| Compound | Symmetry | Theory | Remark | Mixing energy relative to In₂GaAlAs₄ and In₂GaAlP₄ in the Cm structure [meV per atom] |
|---|---|---|---|---|
| In2GaAlAs2P2 | Cm | rev-vdW-DF2 | doubtful: it includes the strain energy of another functional's geometry | 5.840 |
| In₂GaAlAsP₃ | Cm, monoclinic | rev-vdW-DF2 | doubtful: it includes the strain energy of another functional's geometry | 2.096 |